TiBi (space group P2_13)
functional: GGA-PBEsol
V/N: 20.9 Å³ per atom